Computed values

one added water molecule (whole or as two hydroxyls) in amorphous InGaZnO4 (cooled at 270 K/ps), Fermi level at the conduction band minimum, against water vapour; HSE06 (remark: a learned potential made the glass; not checked against measurements, and a related check on crystals missed; without dispersion); standard deviation over sites beside voids of the formation energy (charge 0, as two hydroxyls) 0.28 eV; standard deviation over sites beside voids of the formation energy (charge 0, as a whole molecule) 0.24 eV